- Co3IrGeSi3 in R3, +3% uniaxial strain along [11-20], other dimensions held: PBEsol average distance from each atom to its closest neighbor 2.348 angstrom, minimum first-shell distance around Co 2.322 angstrom, maximum first-shell Co–neighbour separation r_max 2.881 angstrom
- PbGeSi2N4O2 in P1: MACE-MPA-0 (machine-learned potential) (remark: without LO-TO splitting) highest Γ-point phonon frequency 890 cm-1
- TaCrC2 in R-3m, no spin: PBEsol a 3.050 angstrom, lattice constant c 14.33 angstrom, mass per unit volume 11.09 g cm⁻³, average distance from each atom to its closest neighbor 2.104 angstrom
- LiNbO2S in Cc: HSE06@PBE computed bandgap 1.9 eV